Simulation summary

crystal; space group; method; spin splitting of the valence band [meV]; spin-splitting parameter α of the valence band [eV Å]; magnitude of the conduction-band spin splitting [meV]; conduction band spin splitting parameter α_c [eV Å]
ScCl5; P2/m; r2SCAN+SOC; 0.00; 0.00; 0.00; 0.00
CsLaPdO3; C2/m; r2SCAN+SOC; 0.00; 0.00; 0.00; 0.00
BaTeF; C2/m; r2SCAN+SOC; 0.00; 0.00; 0.00; 0.00
LiAgGeF₆; P3̄1c; r2SCAN+SOC; 0.00; 0.00; 0.00; 0.00